Calculated properties

[r²SCAN+rVV10] ErSb24As7S48 (Cm): crystal density = 4.43 g/cm³, formation energy ΔEcp relative to the most competing phases = 16 meV per atom
[r²SCAN+rVV10] As1 Ca1 (No. 189): crystal density = 3.68 g/cm³, formation energy ΔEcp relative to the most competing phases = -35 meV per atom, E_coh = 3.94 eV per atom
[r2SCAN] N2 Ta1 W1 (No. 187): crystal density = 15.58 g/cm³, formation energy ΔEcp relative to the most competing phases = 209 meV per atom, E_coh = 7.10 eV per atom, DOS at the Fermi level = 0.41 per eV per atom
[r2SCAN] YFe10Si2 (C2/m): crystal density = 6.96 g/cm³, formation energy ΔEcp relative to the most competing phases = 43 meV per atom, E_coh = 4.81 eV per atom, DOS at the Fermi level = 0.70 per eV per atom
[r2SCAN] Ag1 In3 Mg6 (No. 11): crystal density = 4.60 g/cm³, formation energy ΔEcp relative to the most competing phases = 34 meV per atom, E_coh = 2.15 eV per atom, DOS at the Fermi level = 0.37 per eV per atom
[r2SCAN] Pd12Au3Sb (P4/mmm): crystal density = 13.16 g/cm³, formation energy ΔEcp relative to the most competing phases = 17 meV per atom, E_coh = 4.02 eV per atom, DOS at the Fermi level = 0.98 per eV per atom
[r2SCAN] C15 HfCo₂ (No. 227): crystal density = 12.08 g/cm³, formation energy ΔEcp relative to the most competing phases = 24 meV per atom, E_coh = 5.56 eV per atom, DOS at the Fermi level = 0.43 per eV per atom
[r2SCAN] B4 Sc1 (No. 127): crystal density = 3.12 g/cm³, formation energy ΔEcp relative to the most competing phases = 24 meV per atom, E_coh = 6.29 eV per atom, DOS at the Fermi level = 0.11 per eV per atom
[r2SCAN] ordered MgSe₀.₅S₀.₅ (No. 166): crystal density = 3.50 g/cm³, formation energy ΔEcp relative to the most competing phases = 20 meV per atom, E_coh = 3.78 eV per atom
[r2SCAN] Ca1 Ga2 O4 (No. 4): crystal density = 4.29 g/cm³, formation energy ΔEcp relative to the most competing phases = 14 meV per atom, E_coh = 5.18 eV per atom
[r²SCAN+rVV10] As8 Pr3 Th5 (No. 166): crystal density = 8.31 g/cm³, formation energy ΔEcp relative to the most competing phases = 2 meV per atom, DOS at the Fermi level = 0.38 per eV per atom
[r²SCAN+rVV10] C64 Cd1 O64 Ru15 (No. 12): crystal density = 2.56 g/cm³, formation energy ΔEcp relative to the most competing phases = 265 meV per atom, E_coh = 6.07 eV per atom